NiGe4 in P4/nbm, (101) face, slab thickness = 5.7 Å by N12 => DOS near E_F (about ±0.2 eV) 0.407 states/eV per atom
Sc3As2Se in Immm, (001) face, slab thickness = 11.5 Å by DFT-r2SCAN => DOS near E_F (about ±0.2 eV) 0.491 states/eV per atom
Rh2Ni3 in Immm by DFT-r2SCAN => DOS near E_F (about ±0.2 eV) 0.964 states/eV per atom, spin polarization near E_F -62.56 %, max. atomic spin moment m_s 0.955 μ_B
Fe2Co5Si in Pbam, (100) face, slab thickness = 12.0 Å by r²SCAN+rVV10 => DOS near E_F (about ±0.2 eV) 0.580 states/eV per atom, spin polarization near E_F -41.61 %, max. atomic spin moment m_s 3.222 μ_B